DFT results

Within rev-vdW-DF2//r2SCAN+rVV10, the reaction Ru(chd)(CO)3 → C9H7O3Ru* + H* (by C-H scission, on the surface's metal atoms; Ru(chd)(CO)3 = tricarbonyl(1,3-cyclohexadiene)ruthenium) at a full inhibitor layer of butanethiol (bound by BuSH → C4H9S* + ½ H2; 5.6 per nm²) on bare TiN(100) (1.78 nm² cell) (remark: not checked against measurements; from a constrained structure, not a true saddle; its electronic state is in doubt; the inhibitors move aside, over an unknown barrier; the reference layer relaxed to a lower form) is found to have an activation energy Ea referenced to the adsorbed state of 5.68 eV.

Within rev-vdW-DF2//r2SCAN+rVV10, the reaction O-Zr(NMe2)3* + H → O-Zr(NMe2)2* + HNMe2 (ligand's removal by a hydrogen atom; following O-H* + Zr(NMe2)4 → O-Zr(NMe2)3* + HNMe2; the grafted Zr is bonded to one O and one OH of the surface) on α-cristobalite SiO2(101) with 4.9 single silanols per nm² (1.63 nm² cell) (remark: not checked against measurements; a lower path may exist; an electron probably moves on adsorption; the surface has already gained unpaired spins) is found to have an Ea (relative to the adsorbed state) of 0.23 eV.

Within rev-vdW-DF2//r2SCAN+rVV10, the reaction SiH2* → SiH* + H* (decomposition of an adsorbed fragment; the group's H moves to a surface Si atom that is two bonds from its site) bridging the two atoms of one dimer (Si and Si) on otherwise clean Si(001)-2×1 with in-plane strain ε∥ = −3.0% (2.22 nm² surface cell) (remark: r2SCAN+rVV10 missed its lab check on barriers; the path was followed in a higher electronic state) is found to have an activation energy Ea of 0.99 eV and a backward reaction barrier of 0.77 eV.

Within r2SCAN+rVV10, the etch step (*N)2(*NH)Si(NH2) + HF(g) → (*N)(*NH)SiF(NH2) + *NH (HF breaking the Si-N back bond (to *N)) on β-Si₃N₄(0001) surface with 6.0 NH₂ and 6.0 NH groups per nm² (1.50 nm² surface cell) (remark: this method missed its lab check on barriers; a higher saddle may lie on the way) is found to have an activation energy Ea, referenced to the adsorbed state of 1.88 eV and a transition-state energy relative to the separated reactants of 1.09 eV.

The reaction C2H2(g) → C2H2* (addition to dangling bonds; one C atom bonds to each site) at two neighbouring atoms of a step's edge (bare Si and bare Si) on otherwise H-terminated 4H-SiC(000-1) with bilayer steps (2.62 nm² surface cell) was studied in HSE06-D3(BJ)//r2SCAN+rVV10 (remark: r2SCAN+rVV10 missed its lab check on barriers; a spin crossing wasn't calculated; a structure isn't fully relaxed; its electronic state is in doubt), where its activation barrier relative to an intermediate equals 0.14 eV, its transition-state energy relative to the separated reactants equals -0.18 eV, its backward reaction barrier equals 4.16 eV and its energetic span of the reaction path (largest rise from any state to a later one) equals 0.14 eV.

The reaction O-H* + BCl3 → O-BCl2* + HCl (first ligand exchange) on hydroxylated α-Al2O3(0001), with 15.3 bridging OH per nm² (1.37 nm² cell) was studied in rev-vdW-DF2//r2SCAN+rVV10 (remark: r2SCAN+rVV10 missed its lab check on barriers), where its Ea (relative to the adsorbed state) equals 0.28 eV and its transition-state energy relative to the separated reactants equals -1.12 eV.

The reaction O-H* + Hf(OtBu)4 → O-Hf(OtBu)3* + tBuOH (Hf(OtBu)4 = tetrakis(tert-butoxo)hafnium) at a full inhibitor layer of acetylacetone (enol) (bound by Hacac + OH* → C5H7O2* + H2O; 3.3 per nm²), less one molecule per cell, on a-HfO₂ (6.7 OH/nm²) (1.19 nm² supercell) was studied in HSE06-D3(BJ)//r2SCAN+rVV10 (remark: not checked against measurements; a surface atom is drawn up, over an unknown barrier; an unconfirmed saddle; crowded by its periodic images; one patch of a glass that a learned potential made), where its activation energy Ea referenced to the adsorbed state equals 2.04 eV.

The etch step (*Ge)(*GeF)(*Si)SiF + HF(g) → (*Ge)(*Si)SiF2 + *GeHF (HF breaking the Si-Ge dimer bond) on Si₀.₅Ge₀.₅(100) 2×1 with a single F bonded to each dimer atom (site with one Si atom initially bonded to one F (1.59 Å), one Si (2.36 Å) and two Ge (2.39, 2.47 Å), 1.22 nm² surface cell) was studied in r2SCAN+rVV10 (remark: this method missed its lab check on barriers; one random arrangement of the alloy), where its activation energy Ea, referenced to the adsorbed state equals 1.33 eV, its transition-state energy relative to the separated reactants equals 0.83 eV and its backward reaction barrier equals 2.61 eV.